Simulation summary

Me-amd-covered Al/Co-terminated CoAl(110), 1.6 nm² cell, Me-amd: N,N'-dimethylacetamidinate by rev-vdW-DF2 (remark: the program warned about an electronic state) => work function at a coverage of 1.3 per nm² 3.69 eV, mean Bader partial charge summed over each adsorbate, at 1.3 adsorbates per square nanometer -0.50 e
single-atom Bi on a suspended graphene monolayer with a 21.8° misorientation tilt grain boundary built from pentagons and heptagons, as adsorbed, periodic sheet model with 96 atoms by r2SCAN+rVV10 => φ on the metal-atom side 4.46 eV